First-principles data

rev-vdW-DF2 run on the reaction O2* → 2 O* on Ru(0001) precovered with 1.3 chd per nm², 1.59 nm² cell, chd: 1,3-cyclohexadiene (remark: this method missed its lab check on clean surfaces' barriers; the search may have missed a lower arrangement of the layer; the saddle is mainly another motion than the bond's breaking) finished: transition-state energy relative to the separately adsorbed products = 3.76 eV
r²SCAN-D4/SMD//B3LYP-D4 run on Si–O bond cleavage in Si(OSiH3)2(OH)-OSiH3 (a cluster model of SiO2) by HF together with H3O⁺ in aqueous solution, 3 further explicit waters, etchant at 1 mol/L, its parts already together, associative path (remark: this method missed its lab check; the change with temperature is unreliable) finished: log10(k_Eyring/s⁻¹) per bond at 80 °C with 1 mol/L pre-associated etchant = 1.2